Calculated properties

Ni2AsTe (space group #187) | r²SCAN | density of states at the Fermi level with spin-orbit coupling: 0.61 per eV per atom
CaLaPtCu (space group #216) | r²SCAN | density of states at the Fermi level with spin-orbit coupling: 0.62 per eV per atom | atomization energy per atom with SOC: 4.34 eV atom⁻¹
α2-Au3Zn | r²SCAN | density of states at the Fermi level with spin-orbit coupling: 0.20 per eV per atom
Ag3Au2Zn9 (space group C2/m) | r²SCAN | density of states at the Fermi level with spin-orbit coupling: 0.23 per eV per atom
AuGe2 (space group #58) | r²SCAN | density of states at the Fermi level with spin-orbit coupling: 0.26 per eV per atom
Ba2BiMgSe5 (space group #36) | r2SCAN+rVV10 | density of states at the Fermi level with spin-orbit coupling: 0.59 per eV per atom
VNi15Sb4 (space group #123) | r²SCAN | density of states at the Fermi level with spin-orbit coupling: 0.83 per eV per atom
CuAu2Ga2 (space group #36) | r²SCAN | density of states at the Fermi level with spin-orbit coupling: 0.24 per eV per atom